AlBa3P3 (space group No. 64) was studied in r2SCAN, where its formation energy per atom equals -1.24 eV atom⁻¹.

Within r2SCAN, RhLi3H4 (space group No. 63) is found to have a formation energy per atom of -0.47 eV atom⁻¹.

FeCu2O4 (space group No. 74) was studied in r2SCAN+U+rVV10, where its formation energy per atom equals -0.97 eV atom⁻¹.

Ho3ScO6 (space group R-3) was studied in r2SCAN, where its formation energy per atom equals -3.93 eV atom⁻¹.

Within r2SCAN, Ir2NiBa (space group No. 160) is found to have a formation energy per atom of -0.21 eV atom⁻¹.

SrBa3N2F2 (space group No. 8) was studied in r2SCAN, where its formation energy per atom equals -1.99 eV atom⁻¹.

InNi2SbO6 (space group No. 146) was studied in r2SCAN, where its formation energy per atom equals -1.50 eV atom⁻¹.

Within r2SCAN+rVV10, SnMgF4 (space group No. 5) is found to have a formation energy per atom of -3.11 eV atom⁻¹.

PbLiF5 (space group No. 15) was studied in r2SCANh, where its formation energy per atom equals -2.41 eV atom⁻¹.

4H-strontium manganese trioxide was studied in r2SCAN+U, where its formation energy per atom equals -2.55 eV atom⁻¹.

Within HSE06, CaLiAs (space group No. 62) is found to have a formation energy per atom of -1.17 eV atom⁻¹.

OsPS (space group No. 14) was studied in r2SCAN+rVV10, where its formation energy per atom equals -0.58 eV atom⁻¹.

C14 Zn2Ti (space group No. 194) was studied in revTPSS, where its formation energy per atom equals -0.24 eV atom⁻¹.

Within r2SCAN+U, Ti2Fe4O9 (space group No. 1) is found to have a formation energy per atom of -2.29 eV atom⁻¹.

VBa3O6 (space group No. 36) was studied in r2SCAN+U, where its formation energy per atom equals -2.80 eV atom⁻¹.

Within r2SCAN, Rh5NbTi6 (space group No. 71) is found to have a formation energy per atom of -0.73 eV atom⁻¹.